transition state of the gas-phase reaction CoCp2 + Si(OCH3)(OSiH3)3 → Co(CH3O)Cp + Si(OSiH3)3(cyclo[CHCHCHCHCH]), doublet path, step 2 of 2; second reactant: a molecular model of a methoxy group; surface modeled: silica by ωB97X-D3(BJ) (remark: another of the model's groups binds in the highest saddle, which may lie too low; spin-contaminated) → magnitude of the imaginary vibrational frequency 95 cm^-1, length of the additional Co-O bond between the two reactants 2.33 Å, MBO(Co–O) for the additional bond between reactants 1 and 2 0.16, sum of Hirshfeld atomic charges Σq over the fragment from reactant 1 0.26 e, net spin population on the first reactant fragment 0.97
transition state of the gas-phase ligand exchange Ni(EtCp)2 + Al(CH3)3 → Ni(EtCp)(CH3) + Al(EtCp)(CH3)2, elementary step 1/2, S = 1 spin surface by ωB97X-D3(BJ) → magnitude of the imaginary vibrational frequency 101 cm^-1, sum of Hirshfeld atomic charges Σq over the fragment from reactant 1 0.23 e, net spin population on the first reactant fragment 1.98
transition state of the gas-phase reaction Hf(CH3O)(MeCp)2(CH3) + cyclo[OSiH2OSiH2OSiH2] → Hf(OSiH2OSiH2OSiH2OCH3)(MeCp)2(CH3), singlet path; second reactant: a molecular model of a siloxane ring of three Si; surface modeled: silica by ωB97X-D3(BJ) → magnitude of the imaginary vibrational frequency 107 cm^-1, sum of Hirshfeld atomic charges Σq over the fragment from reactant 1 0.25 e
gas-phase TS for protolytic formation of GeH₃OCH₂CH₃ from GeH₄ and CH₃CH₂OH with release of H₂, on the singlet potential energy surface by ωB97X-D3(BJ) → magnitude of the imaginary vibrational frequency 1305 cm^-1, length of the additional Ge-H bond between the two reactants 2.04 Å, MBO(Ge–H) for the additional bond between reactants 1 and 2 0.14, sum of Hirshfeld atomic charges Σq over the fragment from reactant 1 -0.04 e